Computed values

compound; space group; case; theory; remark; average volume per atom [Å3/atom]
Sn2SeS3; R-3m; +1.2% biaxial strain in the (0001) plane; SCAN+rVV10; -; 24.6
NaTlS; P3m1; -; PET-OMat-S (machine-learned potential); -; 29.0
Sr2RuInO6; Fm-3m; -; SevenNet-0 (machine-learned potential); not the ground state; 13.7
NaLaTe2; P-3m1; -; PET-OMat-S (machine-learned potential); -; 35.9